First-principles data

[BLYP] alpha-tantalum: stiffness matrix element C33 = 242 GPa, stiffness matrix element C44 = 54.4 GPa, stiffness matrix element C66 = 54.4 GPa; vs experiment: C44 82.49 GPa (bcc, single crystal, 300 K, adiabatic)